monoclinic zirconium(IV) oxide (P2_1/c), yttrium substitutional on zirconium paired with a chlorine substitutional on oxygen, charge +1, spin 1/2, on the O site with 3 Zr at a mean 2.09 Å, about C1 symmetry, nucleus: O with 3 Zr at 2.04 to 2.18 Å, 2.65 Å from the atom with the most spin / hybrid DFT (HSE06) (remark: this charge is never the stable one) / Np↑ − Np↓ in the atom's PAW sphere: 0.042 electrons
α-Al2O3 (R-3c), Mg on Al's site next to N on O's site, charge 0, spin 1, about C1 symmetry, nucleus: O with 4 Al at 1.85 to 2.01 Å, 2.63 Å from the atom with the most spin / hybrid DFT (HSE06) / Np↑ − Np↓ in the atom's PAW sphere: 0.040 electrons